DFT results

Within PET-MAD-S 1.6 (machine-learned potential), a neutral Nb self-interstitial in trigonal potassium hexachloroniobate(IV) [P-3m1, #164] (supercell size: 27 atoms, reference: pure elements) (remark: doubtful: it includes the strain energy of another functional's geometry) is found to have an E<sub>form</sub> of 0.60 eV. Within DFT-r2SCAN, a (11-20)-oriented surface of trigonal Sc<sub>2</sub>O [P-3m1, #164] (thickness t = 8.0 Å) is found to have a work function of 3.24 eV. Within DFT-r2SCAN, rhombohedral Ba<sub>2</sub>SrCr<sub>2</sub>O<sub>8</sub> [R3m, #160] is found to have a DOS near E<sub>F</sub> (about ±0.4 eV) of 0.390 states/eV per atom, a spin polarisation in the vicinity of the Fermi level of 100 % and a largest single-site spin moment (m<sub>max</sub>) of 0.907 μB. Within DFT-PBEsol, Sn substituting for Co in gamma′-TiCo<sub>3</sub> (substituted fraction x = 1/24) is found to have a ΔE<sub>sub</sub> of -0.18 eV. A (110)-oriented surface of orthorhombic TiTaMo<sub>3</sub> [Fmm2, #42] (thickness t = 10.4 Å) was studied in BEEF-vdW, where its work function equals 4.05 eV. The (101) surface of ZrBi [P4/nmm] (13.4 Å film) was studied in LDA (VWN), where its DOS near E<sub>F</sub> (about ±0.2 eV) equals 0.697 states/eV per atom. A (100) film of CrRh3 (about 8 Å thick, with Ga for the outermost Cr) was studied in PBEsol+DMFT, where its highest long-lived on-site d-electron moment in the paramagnetic (PM) phase equals 1.202 μB, its largest instantaneous d-electron local moment equals 2.384 μB and its mass enhancement factor equals 1.507. Hg substituting for Au in monoclinic Hf<sub>4</sub>Pt<sub>3</sub>Au [Pm, #6] (substituted fraction x = 1/4) was studied in MS0, where its DOS near E<sub>F</sub> (about ±0.4 eV) equals 0.601 states/eV per atom. Within DFT-PBEsol, a (10-10)-oriented surface of trigonal Sc<sub>3</sub>Pt<sub>2</sub> [P-3m1, #164] (thickness t = 3.9 Å) is found to have a work function of 3.53 eV. A (110)-oriented surface of orthorhombic In<sub>2</sub>PSb [Amm2, #38] (thickness t = 3.6 Å) was studied in DFT-HSE06, where its DOS near E<sub>F</sub> (about ±0.2 eV) equals 0.271 states/eV per atom. Within PET-OMat-S (machine-learned potential), CuHg2AlTe4 [Pmn21] is found to have an atomic volume of 32.1 Å³/atom. The neutral Br vacancy in orthorhombic ScPoBr [Pmmn, #59] (cell size N<sub>atoms</sub> = 24) was studied in rVV10, where its calculated largest spacing between adjacent energy levels near the Fermi level equals 0.312 eV and its calculated energy gap between occupied and unoccupied states equals 0.000 eV. N substituting for S in orthorhombic BaIn<sub>2</sub>S<sub>2</sub>Se<sub>2</sub> [Cccm, #66] (substituted fraction x = 1/8) was studied in DFT-HSE06, where its ΔE<sub>sub</sub> equals 4.06 eV. trigonal barium titanium selenide [P3m1, #156] was studied in PET-OMat-S (machine-learned potential), where its ΔE<sub>f</sub> equals -1.19 eV/atom. Within r2SCAN+rVV10, monoclinic In<sub>3</sub>BiSb<sub>2</sub>S<sub>6</sub> [Cm, #8] is found to have a ΔE<sub>f</sub> of -0.39 eV/atom. Within optB88-vdW, AuCu2Sn3 [R-3] (remark: doubtful: it includes the strain energy of another functional's geometry) is found to have a ΔE<sub>f</sub> of 0.04 eV/atom. Within DFT (LDA), tetragonal La<sub>3</sub>Ti<sub>2</sub>N<sub>6</sub> [I4/mmm, #139] is found to have a DOS near E<sub>F</sub> (about ±0.4 eV) of 0.307 states/eV per atom. triclinic VSeSN<sub>3</sub>Cl<sub>2</sub> [P-1, #2] was studied in M05, where its calculated VBM–CBM gap equals 2.42 eV. Within SCAN+rVV10, tetragonal NbTa<sub>8</sub> [I4/mmm, #139] is found to have a DOS near E<sub>F</sub> (about ±0.4 eV) of 1.338 states/eV per atom. A (001)-oriented surface of monoclinic Ni<sub>3</sub>Si<sub>4</sub> [C2/m, #12] (thickness t = 13.5 Å) was studied in DFT (LDA), where its DOS near E<sub>F</sub> (about ±0.2 eV) equals 0.331 states/eV per atom. A (110)-oriented surface of monoclinic Ti<sub>6</sub>Ni<sub>2</sub>N [C2/m, #12] (thickness t = 11.4 Å) was studied in DFT-HSE06, where its calculated VBM–CBM gap equals 0.00 eV. Neutral Fe on the Ta site in trigonal Ba<sub>3</sub>FeTa<sub>2</sub>O<sub>9</sub> [P-3m1, #164] (cell size N<sub>atoms</sub> = 30) was studied in HISS, where its total magnetization of the cell equals 15 μB and its largest single-site spin moment (m<sub>max</sub>) equals 4.254 μB. Within rVV10, Co substituting for Ni in cubic NiAl<sub>7</sub> [Fm-3m, #225] (substituted fraction x = 1/4) is found to have a ΔE<sub>sub</sub> of 0.23 eV. A (100)-oriented surface of tetragonal YRh<sub>2</sub>As<sub>2</sub> [P4/nmm, #129] (thickness t = 4.2 Å) was studied in r2SCAN+SOC, where its work function equals 4.32 eV. The (001) surface of Mo [Pm-3n] (8.1 Å film) was studied in MS0 (remark: doubtful: it includes the strain energy of another functional's geometry), where its surface energy γ equals 3.06 J/m². When Mo (bcc, Im-3m) is measured, the mean surface energy is 2.2 J/m². orthorhombic Rh<sub>2</sub>CoCu<sub>2</sub>Al<sub>5</sub> [Amm2, #38] was studied in DFT-PBEsol, where its calculated VBM–CBM gap equals 0.00 eV. tetragonal K<sub>2</sub>Na<sub>2</sub>OBr<sub>2</sub> [I4/mmm, #139] was studied in WC, where its atomic volume equals 27.8 Å³/atom. rhombohedral Ba<sub>2</sub>IrAl [R3m, #160] was studied in DFT-r2SCAN, where its DOS near E<sub>F</sub> (about ±0.4 eV) equals 0.891 states/eV per atom. Au substituting for Zn in La4Ag3Zn [P4/mmm] (1 in 4) was studied in DFT-HSE06, where its ΔE<sub>sub</sub> equals -0.76 eV. orthorhombic Cs<sub>2</sub>Rb<sub>2</sub>Na<sub>8</sub>As<sub>3</sub>P [Fmm2, #42] was studied in DFT-r2SCAN, where its atomic volume equals 32.3 Å³/atom. Within DFT (LDA), a (110)-oriented surface of CsCl-type potassium fluoride (thickness t = 11.2 Å) (remark: doubtful: it includes the strain energy of another functional's geometry) is found to have a surface energy γ of 0.45 J/m². Within DFT-HSE06, the neutral vanadium vacancy in tetragonal NbVAl<sub>2</sub> [P4/mmm, #123] (cell size N<sub>atoms</sub> = 32) is found to have a DOS near E<sub>F</sub> (about ±0.4 eV) of 0.451 states/eV per atom.